Simulation summary

According to PBEsol+D3, K2AgAuCl5F (Fmm2) (remark: doubtful: the gap is so narrow that the bands may be crossed or inverted) has a calculated band-gap energy of 0.04 eV.
At the PBEsol level, LuYAsSb (R3m) (on the lattice of LaYAsSb) shows a calculated band-gap energy of 0.00 eV.
At the LMBJ level, Y2ScGaN4 (C2) shows a calculated band-gap energy of 1.63 eV.
At the TPSSh level, tetragonal WO3 (P4/ncc) (remark: doubtful: the cell's symmetry or starting geometry may have kept it from a lower structure) shows a calculated band-gap energy of 1.33 eV. As measured, WO3 (monoclinic) has a band gap of 2.6 eV (approximate value).
At the HSE06 level, CuSbF6 (R-3) shows a calculated band-gap energy of 0.00 eV.
According to HSEsol, 1T-Nb2CS2 (P-3m1) has a calculated band-gap energy of 0.00 eV. Experimentally, Nb2CS2 (MXene) has a band gap of 0 eV (a metal, no gap).
According to TASK, PbZn3SSe3 (Pmm2) has a calculated band-gap energy of 1.85 eV.
According to PBEsol+DMFT, DyFe3B2 (P6/mmm) (+2.25% shear strain between [11-20] and [0001]) (remark: 4f levels left out) has a calculated band-gap energy of 0.00 eV.
At the HSE06 level, AgAlGeO4 (I-4) (I-4 order with 100% unlike pairs) shows a calculated band-gap energy of 3.52 eV.
According to PBEsol+DMFT, CuV3O8 (C2/m) (+1% biaxial strain in the (010) plane) has a calculated band-gap energy of 0.00 eV.
At the evGW@r²SCAN level, O3-NaScO2 shows a calculated band-gap energy of 7.80 eV.
At the HSE06 level, NbMoIr2Co4 (Amm2) shows a calculated band-gap energy of 0.00 eV.
At the HSE06+D3(BJ) level, C2F6Se (P21/m) shows a calculated band-gap energy of 4.07 eV.
At the CAM-B3LYP level, Cu2ZnTiS4 (Pmn21) shows a calculated band-gap energy of 4.80 eV.
At the r²SCAN-L level, LaLuAl2O6 (P-3m1) (at 15 GPa) shows a calculated band-gap energy of 3.98 eV.
At the evGW@r²SCAN level, InYAl2N4 (P3m1) (-1.5% biaxial strain in the (0001) plane) shows a calculated band-gap energy of 2.64 eV.
According to SCAN, HfNiGa (P-62m) (+3% uniaxial strain along [0001]) has a calculated band-gap energy of 0.00 eV.
According to M05, Sr5Se2S2Te (Immm) has a calculated band-gap energy of 3.99 eV.
At the evGW@r²SCAN level, SnBiSe3 (R-3) shows a calculated band-gap energy of 0.78 eV.
At the PBEsol level, Cu7AuIn (Imm2) shows a calculated band-gap energy of 0.00 eV.
According to MS1, Ni5S5O3 (Cm) has a calculated band-gap energy of 0.00 eV.
At the MGGAC level, Sc2CoSn (P4/mmm) shows a calculated band-gap energy of 0.00 eV.
At the GLLB-SC level, Mg4S2SeTe (P3m1) (-1% biaxial strain in the (0001) plane) shows a calculated band-gap energy of 3.08 eV.
According to HSE06, LiCd2GaTe4 (I-42m) (on the lattice of LiCd2InTe4) has a calculated band-gap energy of 1.95 eV.